crystal & space group & case & method & remark & result \\
\hline
Ni3Pd2Co2 & R3m & - & DFT (r2SCAN) & - & density of states within about 0.4 eV of the Fermi energy 1.045 states/eV per atom; spin polarisation in the vicinity of the Fermi level -69.34 %; highest spin magnetic moment among all atomic sites 2.096 μ_B \\
9R-BaRuO3 & R-3m & Sn substituting for Ru (site 2 of 2), 1 in 6 & DFT (PBEsol) & doubtful: the average over energy may be far from the value at the Fermi level itself, and can even change the other way & density of states within about 0.4 eV of the Fermi energy 0.573 states/eV per atom \\
BaHfS3 & Cmcm & neutral Ba vacancy, 30-atom cell, from the pure elements & DFT (PBEsol) & - & defect formation energy 6.25 eV \\
Ag3CaSr2 & P-3m1 & - & r2SCAN+D3(BJ) & - & atomic volume 27.3 Å^3/atom \\
ordered HgS0.4Te0.6 (100) & I-4m2 & 8.9 Å thick film & rMS-RPBEl & doubtful: the cells may differ in a second way, such as a distortion that only some of them made, so their differences needn't come from the stated change & ionization potential (IP) 4.93 eV \\
MgSnN2 & - & (100) film, about 9 Å thick ({10-10} on the underlying hexagonal axes), with Si for the outermost Sn & hybrid DFT (HSE06) & - & ionization potential (IP) 5.55 eV \\
RhSrKH6 & F-43m & - & HISS & - & theoretical minimum vertical band gap 5.043 eV; hole conductivity effective mass (directional harmonic mean) 1.848 m_e \\
Pd7MgTe2 & I4/mmm & neutral vacant Pd site (8-fold site), 30-atom supercell & DFT (r2SCAN) & - & density of states within about 0.4 eV of the Fermi energy 0.474 states/eV per atom \\
FeNbB4 & P6/mmm & neutral O interstitial, 24-atom supercell, referenced to the pure elements & r2SCAN+rVV10 & - & defect formation energy 3.90 eV \\
Mg3In2SnO8 & Cm & neutral Mg vacancy (site 1 of 3), 28-atom cell & DFT (r2SCAN) & doubtful & theoretical maximum gap around the Fermi energy 0.985 eV \\
Zn7Ta6 & R-3m & - & rev-vdW-DF2 & - & density of states within about 0.4 eV of the Fermi energy 0.566 states/eV per atom \\
Ge2Si5C (010) & Cm & 9.2 Å thick film & DFT (r2SCAN) & - & CBM depth below vacuum 4.65 eV \\
Cu3Au4 & I4/mmm & - & EAM (force field) & doubtful: it relaxed to a cell whose proportions differ from the given one's by over 8% & elastic modulus C44 62.60 GPa; Poisson's ratio (Hill) 0.412; longitudinal sound velocity v_l (polycrystalline) 3.826 km s⁻¹; isotropic aggregate V_S 1.482 km s⁻¹; Θ_D (elastic) 205.8 K \\
AgPdCa4 (101) & P4/mcc & 9.5 Å thick film & HISS & - & workfunction 2.90 eV \\
ZnCaBaS3 & Cmcm & neutral vacant Zn site, 36-atom supercell & DFT (r2SCAN) & - & net spin magnetisation per cell 1.984 μ_B; highest spin magnetic moment among all atomic sites 0.594 μ_B \\
AlZnMg6 & P-6m2 & neutral vacant Zn site, 48-atom supercell, referenced to the pure elements & MACE-MPA-0 (machine-learned potential) & - & defect formation energy 0.93 eV \\